r2SCAN run on Ru (space group Im-3m) finished: electronic density of states near the Fermi level (within about 0.4 eV) = 1.816 states/eV per atom, elastic stiffness constant C11 = 58.29 GPa, elastic stiffness constant C12 = 429.5 GPa, elastic stiffness constant C44 = 183.9 GPa
LDA run on Hf2SeTe3 (space group P3m1), neutral Te vacancy (site 3 of 3), 24-atom cell finished: electronic density of states near the Fermi level (within about 0.4 eV) = 0.356 states/eV per atom
PBEsol run on trigonal C2 Mo1 Ta2 Ti1 (space group P3m1), manganese-for-titanium substitution, 1 in every 4 substituted finished: electronic density of states near the Fermi level (within about 0.4 eV) = 0.472 states/eV per atom, near-E_F spin polarization = 3.10 %, total magnetic moment per cell = 0.506 μ_B, highest spin moment of any atom = 0.928 μ_B
r2SCAN run on rhombohedral C1 Ge1 Pb1 Sn1 (space group R3m), gallium-for-germanium substitution, x_Ga = 25% finished: electronic density of states near the Fermi level (within about 0.4 eV) = 0.213 states/eV per atom
PBE run on rhombohedral Bi1 Ga2 Sb1 (space group R3m), tellurium-for-bismuth substitution, x_Te = 14.3% finished: electronic density of states near the Fermi level (within about 0.4 eV) = 0.131 states/eV per atom
PBEsol run on FeNi3B4 (space group Pm) finished: electronic density of states near the Fermi level (within about 0.4 eV) = 0.445 states/eV per atom, mixing energy relative to FeB and NiB in the Pnma structure = -26.47 meV per atom
PBEsol run on tetragonal Ir3 V1 (space group I4/mmm), neutral iridium on the vanadium site, supercell of 32 atoms finished: electronic density of states near the Fermi level (within about 0.4 eV) = 0.820 states/eV per atom
PBEsol run on hexagonal Ga1 Rh1 Th1 (space group P6̄2m) finished: electronic density of states near the Fermi level (within about 0.4 eV) = 0.637 states/eV per atom
LDA run on ZrPtS2Se2 (space group P3m1), Br substituting for S (next to 3 Zr), 1 in 8 finished: electronic density of states near the Fermi level (within about 0.4 eV) = 0.212 states/eV per atom
LDA run on δ-AuSn (space group P63/mmc) finished: electronic density of states near the Fermi level (within about 0.4 eV) = 0.332 states/eV per atom
LDA run on monoclinic S4 Se2 Sn3 Te2 Ti1 (space group C2/m) finished: electronic density of states near the Fermi level (within about 0.4 eV) = 0.397 states/eV per atom
PBE+D3(BJ) run on hexagonal Mo1 S4 Ta1 (space group P6̄m2), neutral molybdenum vacancy defect, supercell of 24 atoms finished: electronic density of states near the Fermi level (within about 0.4 eV) = 0.684 states/eV per atom
r2SCAN run on pyrite-type PtSb₂, gallium-for-platinum substitution, 1 in every 8 substituted finished: electronic density of states near the Fermi level (within about 0.4 eV) = 0.273 states/eV per atom
LDA run on NbSe2, As substituting for Se in a sheet, under -0.75% of biaxial strain in its plane, 7.14% As finished: electronic density of states near the Fermi level (within about 0.4 eV) = 0.693 states/eV per atom
revTPSS run on rhombohedral Al1 C1 Si1 Ta1 (space group R3m) finished: electronic density of states near the Fermi level (within about 0.4 eV) = 0.279 states/eV per atom
r2SCAN run on trigonal Mo1 N2 Ti1 (space group P3m1), vanadium-for-molybdenum substitution (site 2 of 2), 1 in every 8 substituted finished: electronic density of states near the Fermi level (within about 0.4 eV) = 0.505 states/eV per atom
PBE run on tetragonal Au3 Cu1 (space group P4/mmm), at a (001) biaxial strain of +1.5% finished: electronic density of states near the Fermi level (within about 0.4 eV) = 0.286 states/eV per atom
rev-vdW-DF2 run on trigonal Pt2 Se6 Sn1 (space group P3̄m1), neutral tin on the platinum site, supercell of 36 atoms (remark: doubtful: the average over energy may be far from the value at the Fermi level itself, and can even change the other way) finished: electronic density of states near the Fermi level (within about 0.4 eV) = 0.217 states/eV per atom
PBEsol+D3 run on orthorhombic Ca2 Ge1 Sn1 (space group Amm2), indium-for-tin substitution, x_In = 25% finished: electronic density of states near the Fermi level (within about 0.4 eV) = 0.423 states/eV per atom
PBE+rVV10L run on orthorhombic Co1 Nb1 Ru5 Ta1 (space group Immm), zirconium-for-niobium substitution, 1 in every 4 substituted finished: electronic density of states near the Fermi level (within about 0.4 eV) = 1.157 states/eV per atom
PBEsol+SOC run on cubic Ba1 O3 Ta1 (space group Pm3̄m), niobium-for-tantalum substitution, x_Nb = 25% finished: electronic density of states near the Fermi level (within about 0.4 eV) = 0.245 states/eV per atom
PBE run on W4CrMoN6 (space group P1) finished: electronic density of states near the Fermi level (within about 0.4 eV) = 0.518 states/eV per atom, near-E_F spin polarization = 10.97 %, highest spin moment of any atom = 1.820 μ_B, mixing energy relative to W₂MoN₃ and W₂CrN₃ in the Cm structure = -3.618 meV per atom
PBEsol run on rock-salt LaO (space group Fm3̄m), nitrogen-for-oxygen substitution, 1 in every 16 substituted finished: electronic density of states near the Fermi level (within about 0.4 eV) = 0.439 states/eV per atom
r2SCAN+rVV10 run on monoclinic Nb1 Ru4 Sc2 Si4 Ta1 (space group Pm) finished: electronic density of states near the Fermi level (within about 0.4 eV) = 0.463 states/eV per atom
r2SCAN+D3(BJ)-ATM run on rhombohedral Al1 C1 Ti3 (space group R3̄m), boron-for-carbon substitution, 1 in every 7 substituted finished: electronic density of states near the Fermi level (within about 0.4 eV) = 0.604 states/eV per atom
PBE run on monoclinic As4 P1 (space group Cm), neutral arsenic vacancy defect (site 3 of 8), supercell of 30 atoms finished: electronic density of states near the Fermi level (within about 0.4 eV) = 0.256 states/eV per atom
PBEsol run on tetragonal Fe1 Li1 P1 (space group P4/nmm), chromium-for-iron substitution, x_Cr = 12.5% finished: electronic density of states near the Fermi level (within about 0.4 eV) = 0.567 states/eV per atom, near-E_F spin polarization = -16.33 %, total magnetic moment per cell = 2.458 μ_B, highest spin moment of any atom = 0.902 μ_B
PBEsol run on MgCu2-type ZrV₂ finished: electronic density of states near the Fermi level (within about 0.4 eV) = 1.789 states/eV per atom
r2SCAN+rVV10 run on trigonal S2 Se1 Sn2 Te1 (space group P3m1), antimony-for-tellurium substitution, 1 in every 4, with -0.75% equibiaxial strain parallel to (0001) in the ordered crystal's frame finished: electronic density of states near the Fermi level (within about 0.4 eV) = 0.232 states/eV per atom
r2SCAN run on tetragonal N1 Ta1 V1 (space group P4/nmm), neutral tantalum vacancy defect, supercell of 24 atoms finished: electronic density of states near the Fermi level (within about 0.4 eV) = 0.496 states/eV per atom
r2SCAN run on Ge1 Se1 Sn1 Te3, sheet finished: electronic density of states near the Fermi level (within about 0.4 eV) = 0.425 states/eV per atom, mixing energy relative to isostructural SnGeSe₄ and SnGeTe₄ sheets = 24.10 meV per atom
r2SCAN run on tetragonal Al3 Co1 Cu1 Ir1 (space group P4mm), neutral cobalt on the aluminum site (next to 6 Al, 4 Co and 4 Ir), supercell of 24 atoms finished: electronic density of states near the Fermi level (within about 0.4 eV) = 0.277 states/eV per atom, near-E_F spin polarization = -16.69 %, highest spin moment of any atom = 2.044 μ_B